Computed values

At the ωB97M-V//r2SCAN+rVV10 level, the reaction O-H* + Hf(OiPr)4 → O-Hf(OiPr)3* + iPrOH (Hf(OiPr)4 = tetraisopropoxohafnium) at a full inhibitor layer of bis(dimethylamino)dimethylsilane (bound by SiMe2(NMe2)2 + H* → SiC4H12N* + C2H7N; 1.7 per nm²), less one molecule per cell, on amorphous HfO2 surface with an OH density of 6.7 nm⁻² (supercell area of 1.19 nm²) (remark: not checked against measurements; one patch of a glass that a learned potential made) shows a transition-state energy (relative to the separated reactants) of -1.54 eV, a shift of the transition-state energy by the inhibitor (inhibited less uninhibited surface, each at its best site) of 1.20 eV, a reaction energy (from the separated reactants to the adsorbed products) of -2.34 eV and a reaction energy (from the separated reactants to the separated products) of -1.44 eV.